{"compound": "chalcopyrite CuInSe2", "system": "(110) face, 4.1-Å-thick slab", "method": "DFT (PBE)", "remark": "doubtful: it includes the strain energy of another functional's geometry", "E_surf [J/m2]": 0.34}